Computed values

Calculations on the reaction O-[C3H9Si]* + Mo(NMe2)4 → O-Mo(NMe2)3* + [C3H9Si]NMe2 (Mo(NMe2)4 = tetrakis(dimethylamido)molybdenum) at a full inhibitor layer of (dimethylamino)trimethylsilane (bound by SiMe3(NMe2) + H* → SiC3H9* + C2H7N; 2.7 per nm²) on amorphous Al2O3 surface bearing 7.2 OH groups per nm² (in-plane cell area 1.11 nm², pressure of the gas 10 Pa) with transition-state theory on rev-vdW-DF2//r2SCAN+rVV10 (remark: not checked against measurements; one patch of a glass that a learned potential made; the slab has a lower form; with estimated vibrations) yield an Arrhenius activation energy at 250 °C, relative to the adsorbed state of 2.41 eV, a lg(k/s⁻¹) for the reaction starting from the adsorbed state, 250 °C of -13.8, a log10 of the back-reaction rate constant in s⁻¹ at 250 °C of 10.2 and a log10 of the reactive sticking probability at 250 °C of -27.7.
With r2SCAN+rVV10, we obtain for the reaction N-H* + Hf(OiPr)4 → N-Hf(OiPr)3* + iPrOH (Hf(OiPr)4 = tetraisopropoxohafnium) at a full inhibitor layer of acetic acid (bound by AcOH + NH2* → C2H3O2* + NH3; 4.3 per nm²) on amorphous Si3N4 with 4.3 NH2 and 4.3 NH per nm² (1.16 nm² cell) (remark: not checked against measurements; crowded by its periodic images; its edge-sharing tetrahedra may be unusually reactive; one patch of a glass that a learned potential made; the slab has a lower form) an activation energy from the adsorbed state of 1.62 eV.